RuNiAl2 (P4/mmm), (110) slab, 8.4 Å film / DFT-PBE / work function 4.79 eV